1. FeAl6 intermetallic (space group Cmcm), (110)-oriented surface, NSP calculation: DFT-r2SCAN work function φ 4.5 eV
2. ordered Hg0.5Cd0.5Se (space group P-4m2): r²SCAN+rVV10 density 6.81 g cm⁻³, decomposition energy (negative if stable) 17 meV per atom, cohesive energy 2.33 eV per atom
3. yttrium aluminum rhodium oxide (Y8Al7RhO24) (space group P-1): r²SCAN0 total magnetic moment per atom 0.0 μB/atom
4. Ag3ScCl6 (space group R-3): r²SCAN+rVV10 formation energy -1.4 eV per atom
5. scandium aluminum oxide (Sc3Al5O12) (space group Ia-3d): DFT (LDA) total magnetic moment per atom 0.0 μB/atom
6. cerium zirconium oxide (Ce3Zr5O16) (space group C222), (110)-oriented surface: DFT-r2SCAN surface formation energy 1.9 J m⁻²
7. Ga4SnSb2Se (space group I-42m): r²SCAN+rVV10, without spin-orbit coupling, over all directions conduction-band effective mass 0.05 m_0
8. CaZn2Si2 (space group I4/mmm), (102) surface: r²SCAN+rVV10 work function φ 3.6 eV
9. scandium nickel silicide (Sc2NiSi3) (space group P6/mmm), (10-11)-oriented surface, NSP calculation: DFT-r2SCAN work function φ 3.5 eV
10. PdZnIn (space group Cmcm): r²SCAN+rVV10 formation energy -0.5 eV per atom
11. Sc2Mg2Hf intermetallic (space group I4/mmm): DFT-r2SCAN incompressibility 57 GPa
12. MnCd8Ge7P16 (space group I-4): r²SCANh total magnetic moment per atom 0.1 μB/atom
13. Fe4Ag intermetallic (space group Fmmm), (001)-oriented surface: DFT-r2SCAN surface formation energy 1.2 J m⁻²
14. (SF6)7(SeF6) (space group Im-3m): DFT-HSE06 calculated E_g 6.8 eV
15. Ba2LaCu2TaO8 (space group P4/mmm): DFT-r2SCAN (remark: with most of the surface rearranged) Wulff shape elongation 1, flatness of the crystal's equilibrium form 1.16, weighted surface energy of the Wulff shape 1.015 J m⁻², nanoparticle formation energy (size 5 nm) -2.541 eV per atom, equilibrium morphology sphericity 0.92
16. scandium hafnium nitride (ScHf5N4) (space group C2/m), dilute Re impurity: DFT-r2SCAN solution energy of Re 2.05 eV, enthalpy of solution of Re at saturation 2.81 eV, misfit volume of Re -7.3 Å3